DFT results

We ran HSE06 on an interface-adjacent As vacancy in the Al2O3/In0.5Ga0.5As(001) heterostructure with a cation-terminated In0.5Ga0.5As surface (2.0 Å into the In0.5Ga0.5As from interface 1, the upper cation-terminated (001) face of In0.5Ga0.5As against Al2O3, at a site bonded to 2 Ga + 2 In, Fermi level at the VBM of In0.5Ga0.5As, against grey As) (remark: one site in one model; includes a wider rearrangement of the stack; not converged with the cell's size; not checked against measurements) and found that its formation energy of the -3 charge state is 5.34 eV.
We ran r2SCAN+rVV10 on w-GaN:Gd with Gd at 33.3% of cation sites (uniform switching path through layered-hexagonal, (0001) film, ε_biax = 0%, one quasirandom Ga32Gd16N48 cell) and found that its spontaneous polarization Ps (half the switched charge along c) is 107.7 μC cm⁻², its mean anion–cation relative displacement is 1.205 angstrom and its effective anion charge averaged over the switching path is -3.00 e.
When MoO2Br2(ads) → MoO2Br(ads) + Br(ads) on Mo3Si(110) (Si termination, Si precoverage 8.9 nm⁻²) (cell cross-section 1.35 nm^2) is calculated with harmonic transition-state theory on rev-vdW-DF2 (remark: this method missed its lab check on clean surfaces' barriers; may be too fast, as any rise to the separated fragments isn't counted), the lg(k_fwd/s⁻¹) at 200 °C is 10.0, the lg(k_fwd/s⁻¹) at 300 °C is 10.5, the lg(k_fwd/s⁻¹) at 400 °C is 10.8 and the log₁₀ of the surface reaction probability per collision from the gas phase at 300 °C is 0.0.
We ran HSE06 on r2SCAN geometries on a Ga atom (bonded to 5 O; 2.64 Å from the defect) at an O vacancy (charge +2; the missing O was bonded to 2 In and 1 Ga; nearest metals In at 1.9 Å, In at 2.3 Å, Ga at 2.6 Å, Ga at 3.1 Å and In at 3.2 Å) in non-crystalline In-Ga oxide of metal composition In:Ga = 1:1 (remark: such values missed their lab check; a learned potential made the glass) and found that its ⁷¹Ga quadrupole coupling constant (C_Q) is -35.6 MHz.
We ran r2SCAN+rVV10 on H₁/h-BN monolayer (single adatom) (remark: not checked against measurements) and found that its adatom adsorption energy, E_ads = E(slab+atom) − E(slab) − E(atom) is -0.070 eV.
We ran HSE06 on a Si dangling bond (backed by two O and one Si) with As in place of the Si near the interface of SiO2 on Si(001) (model 2) (0.9 Å into the amorphous SiO2 from interface 1) (remark: one site in one model) and found that its total spin moment in charge state 0 is 0.00 μB, its As–O bond length, the shortest bond of the As atom, in charge state 0 is 1.788 angstrom and its IAO charge of the As atom, charge state 0 is 0.91 e.
We ran r2SCAN+rVV10 on Mg substituting for Si at the coincidence interface of Si-terminated CoSi2(111) with two sheets of graphene (one solute per 1.10 nm² of interface, 3:7 surface-cell match, rotation angle 10.9°, graphene under 0.1% and 0.1% in-plane strain) (remark: not checked against measurements; an idealized interface, with no sites tried inside the graphene) and found that its ΔEFS of a substitutional solute, bulk CoSi2 site to CoSi2 fracture surface (negative if bound) is -1.11 eV.
We ran r2SCAN on a single NbOI2-type layer of TaOBrI placed with Br at the top and I at the bottom (with no polar displacement, on its own relaxed lattice) (remark: not checked against measurements; it has no polar well) and found that its E − E_polar is 0.01 meV per 8-atom cell.